| formula | symmetry | system | theory | result |
|---|---|---|---|---|
| Y2BaSi3O10 | P4/mmm | - | r2SCAN | ΔEf -3.2 eV atom⁻¹ |
| α-AlF3 | - | - | r2SCAN | high-frequency dielectric constant 1.93; lowest optic-mode frequency ω_opt,min 120 cm⁻¹; maximum phonon frequency ω_max at Γ (with NAC) 805 cm⁻¹; 1/ε∞ − 1/ε_0 0.308 |
| BaGa4 | I4/mmm | - | r2SCAN | width of the energy window where the principal components of Re ε differ in sign 0.00 eV; metric chroma (C*) 4; perceptual lightness L* 81; redness (a*) 1; colour coordinate b* -3; minimum principal-axis plasma energy ħω_p,min 3.56 eV |
| Na2KBN2 | I4/mmm | - | r2SCAN | density 2.26 g/cc; formation energy with respect to competing phases -36 meV atom⁻¹; cohesive energy (E_coh) 3.78 eV atom⁻¹ |
| Rh2FeSc | Fm-3m | - | r2SCAN | volume per atom 15 Å3/atom |
| Bi2PtSe2 | R-3m | - | r2SCAN+D3 | magnetic moment 0.0 μB per atom |
| ordered SrHf0.5Zr0.5O3 | P21/m | - | r2SCAN | volume per atom 14 Å3/atom |
| LuRh3C | Pm-3m | - | r2SCAN | ΔEf -0.6 eV atom⁻¹ |
| TaSm3O7 | Amm2 | - | PBEsol | ΔEf -3.4 eV atom⁻¹ |
| CuAc2RbTeSe3 | R3m | - | HSE06 | calculated smallest direct band-gap energy Eg,dir 2.47 eV |
| CuZrSb | P63/mmc | compare: unasked | BEEF-vdW | BEEF-vdW formation energy -0.308 eV atom⁻¹; σ(ΔEf) over the BEEF-vdW ensemble 0.167 eV atom⁻¹ |
| Pd2CdIn2 | P-3m1 | wavelength: 633, thickness: 10 | PBEsol, from the optical spectrum | plasma frequency of the conduction electrons 6.58 eV |